Computed values

We ran r²SCAN+rVV10 on the HF/α-Al₂O₃(1-102) adsorption system (8.2 molecules nm⁻², initially clean surface) (1.22 nm^2 surface supercell) and found that its average Bader charge, before surface modification, on surface Al atoms that receive 1 added F is 2.58 e, its average Bader charge on surface Al atoms with 1 added F, after surface modification is 2.61 e, its initial mean bond distance to back-bonded O neighbours, intact bonds, for surface Al that takes up 1 added F is 1.869 Å and its mean Al–O back-bond length after modification, intact back bonds of surface Al bonded to 1 added F is 1.945 Å.
When single-layer SiS with the SnS-type structure (paraelectric reference structure, own optimized lattice constants) is calculated with GGA-PBEsol (remark: not checked against measurements; the gap closes away from the polar form, so it's sensitive to the k-mesh; the gap closes, so it's sensitive to the k-mesh), the E − E_polar is 175.94 meV per 4-atom cell.
When the reaction MoOCl4* → MoOCl3* + Cl* on Si-terminated tetragonal MoSi2(112) precovered with 6.5 CH3 per nm² (1.24 nm² cell) is calculated with optB88-vdW//rev-vdW-DF2 (remark: the same calculation in rev-vdW-DF2 missed its lab check on clean surfaces' barriers; the surface itself rearranges; the layer rearranges into a higher form than its reference, and a lower one may exist; an adsorbed state may be short-lived; the layer has a lower arrangement that the search missed; the barrier may be too high, as the path starts above the reactants' lowest state; may include a further rebuilding of the surface), the forward barrier Ea,fwd, referenced to the adsorbed reactant is 0.65 eV.
When tantalum diffusing interstitially in MoP [P-6m2] is calculated with optB86b-vdW on r²SCAN geometries (remark: not checked against measurements), the Em in the (001) plane is 1.32 eV, the upper limit on the migration energy for diffusion in all three dimensions is 1.69 eV, the formation energy of the highest transition state for Ta migration, referenced to bulk Ta is 8.14 eV, the energy cost of the true interstitial over the most stable form, where it replaces a host atom on its site is 0.54 eV and the interstitial migration energy Em along a path that never takes a substitutional site is 0.78 eV.
We ran LC-ωPBE-D3(BJ)/SMD//B3LYP-D4 on the Sn-O hydrolysis step in acidic wet etching of SnO₂ (modeled by the Sn(OH)F₂-OSn(OH)₃ cluster) with aqueous H₃O⁺ (3 more waters included explicitly, 1 mol dm⁻³ etchant, proceeds by hydrolysis) (remark: this method missed its lab check; the change with temperature is unreliable; the metal has fewer neighbors than in many solids, so may react far more easily than its film; the metal may hold too few waters; ωB97M-V's barriers on metals are below measured ones; forms with a further bridge, which can be much lower, were left out) and found that its common logarithm of the transition-state theory (TST) rate per bond per second in 1 molar etchant at 80 °C is 3.5 and its common logarithm of the transition-state theory (TST) rate per bond per second in 1 molar etchant at 160 °C is 5.1.
When an O atom (neighbours Ga at 1.89 Å (which has 3 O), Ga at 1.89 Å (4 O), Zn at 1.95 Å (4 O); 3.06 Å from the defect) at an O vacancy (charge 0; the missing O was bonded to 3 Ga; nearest metals Ga at 1.3 Å, Ga at 1.8 Å, Ga at 2.9 Å, Zn at 3.4 Å and Ga at 3.5 Å) in amorphous gallium zinc oxide with an atomic Ga:Zn ratio of 2:1 (broadening = 1 eV, energy calibrated to expt. ZnO peak) is calculated with LAK with a full core hole on r²SCAN geometries (remark: such values missed their lab check; a learned potential made the glass; includes a lasting rearrangement of the glass), the O K-edge absorption onset at a cross section of 0.25 Mb is 532.53 eV, the O K-edge absorption centroid position in the 528–548 eV window is 538.88 eV, the O K-edge XANES peak energy (peak 1 of 4) is 534.1 eV, the photon energy of O K-edge absorption peak 2 of 4 is 539.0 eV, the hν at O K-edge XAS peak 3 of 4 is 543.9 eV and the photon energy of the 4th of 4 absorption maxima at the oxygen K edge is 546.3 eV.
We ran HSE on gallium-site antimony (Sb_Ga) in zinc-blende GaP (total magnetic moment 1 μB for q = +1 and 0 μB for q = 0) (remark: such energies were too low in their lab check) and found that its photon energy of vertical emission on electron capture at charge +1, if radiative is 0.62 eV, its vertical electron photoionization energy of the defect in charge state 0 is 1.19 eV, its vertical PL energy, valence band hole captured by the defect at q = 0 is 1.07 eV and its vertical optical transition energy for hole ionization at q = +1 is 1.64 eV.
When a Ga atom (bonded to 4 O; 3.89 Å from the defect) at interstitial H (charge +1; as a hydroxyl; nearest metals Ga at 2.5 Å, In at 2.7 Å, Zn at 2.8 Å, Ga at 3.1 Å and In at 3.1 Å) in non-crystalline In–Ga–Zn oxide with [In]:[Ga]:[Zn] = 3:2:1 is calculated with LAK on r²SCAN geometries (remark: such values missed their lab check; a learned potential made the glass; includes a lasting rearrangement of the glass), the gallium-71 quadrupolar coupling C_Q is 16.0 MHz.
When randomly placed Si vacancies in Ti5Si3 [P63/mcm] (6.2 per 100 lattice sites, or 17% of the Si sites, begun with parallel moments) is calculated with LDA on PBEsol geometries (remark: relaxed without spin), the Fermi-level DOS per atom is 0.87 states/(eV atom).
When aluminum-site cobalt (Co_Al) in ordered Ga₀.₅Al₀.₅Sb [P-4m2] (chemically ordered alloy) is calculated with DD-RSH-CAM (remark: a further charge may be stable; this method missed its lab check), the highest stable charge q is 0.00 e and the minimum stable charge state is -1 e.
We ran r²SCAN on a single interstitial Ir atom in a-Y₂Si₂O₇ (defect charge +2, EF at mid-gap, mean over cells (lowest-energy site in each)) (remark: not checked against measurements; a learned potential made the glass; the glass settled further in some cells) and found that its dissolution energy relative to bulk Ir is 4.03 eV and its solution energy relative to an isolated Ir atom is -3.07 eV.
We ran PBEsol on r²SCAN geometries on the recoil ejection of Mo from the surface of monolayer of MoS2, then modified (S replaced by 2 O: 5.7 per nm²) (Mo kicked along the outward surface normal, bonded by 3 Mo-S and 3 Mo-O bonds, 3.67 Å beneath the topmost atom, 1.40 nm² supercell, T = 0 K) (remark: not checked against measurements) and found that its rigid dissociation energy for loss of neutral Mo (no atoms relaxed) is 14.55 eV.
We ran HISS on an As dangling bond (backed by three Ga) with added OH near the interface of HfO2 on GaAs(110) (1.1 Å into the GaAs from interface 2, the lower (110) face of GaAs against HfO2) (remark: one site in one model; one charge is only metastable; a lower structure may be missing; the passivant also bonds to other atoms; the passivant doesn't stay bonded at the defect; the defect moves or rebonds away from this site; its depth differs with its charge; the same calculation in HSE06 missed its lab check) and found that its (0/-1) charge transition level above the VBM of GaAs is -0.30 eV.
When the etch step (*N)2(*NH)SiCl + HF(g) + HF(g) → (*N)2SiClF + *NH2 + HF(g) (HF breaking the Si-N back bond (to *NH), with a second HF as the proton's relay) on β-Si₃N₄(0001) with 6.0 × 10¹⁴ Cl/cm² and 6.0 × 10¹⁴ NH/cm² (supercell cross-section 1.50 nm²) is calculated with r²SCAN+rVV10 (remark: this method missed its lab check on barriers; a higher saddle may lie on the way; the path runs on past a lower adduct), the reaction barrier measured from the adsorbed initial state is 1.64 eV, the transition state energy ETS referenced to the free reactants is 1.05 eV, the reverse barrier from an intermediate is 0.90 eV and the maximum energy increase from any state to any later state along the reaction path, counting desorption is 1.88 eV.
When the band of the antisymmetric Si-O stretch of OH bonded to Si (mixed with the bend of OH bonded to Si; 2 modes per cell) at the reacting site before the step O-H* + HfCl4 → O-HfCl3* + HCl on α-quartz SiO2(0001) with 9.7 geminal silanols per nm² (1.4 nm² cell) is calculated with r²SCAN+rVV10 (remark: such values missed their lab check in r2SCAN+rVV10), the harmonic frequency ω of the band's lowest-frequency mode is 951 cm^-1 and the highest harmonic frequency in the band is 961 cm^-1.
We ran r²SCAN + T-matrix and Boltzmann transport on oxygen-site sulfur (S_O) in beta-Ga₂O₃ (3-coordinated O site (2 octahedral Ga neighbours), q = +2, off-center S, phonon–free-carrier scattering excluded, N_defect = 1×10²⁰ cm⁻³, averaged over directions) (remark: this method missed its lab check on dopants that give free carriers) and found that its κ_lat at 300 K with the defects modeled as pure mass disorder is 18.5 W/(m K).